Simulation summary

Formula & Space group & Case & Method & Remark & Energy of substitution [eV] \\
\hline
Cd7ZnSeTe7 & Cm & S substituting for Te (site 3 of 7), 1 in 21 & PET-OMat-S (machine-learned potential) & - & -0.27 \\
SC16 GaAs & Pa-3 & Bi substituting for As, 1 in 16 & HSE06 & doubtful: it includes the strain energy of another functional's geometry & 1.07 \\